{"formula": "Sn₂SeTe", "case": "sheet", "xc": "LDA", "electron affinity [eV]": 3.74}
{"formula": "InGa₂TeSe₂", "case": "sheet, uniaxial strain of +3% in the sheet plane, transverse to the shortest primitive vector", "xc": "PBEsol", "remark": "doubtful", "electron affinity [eV]": 4.14}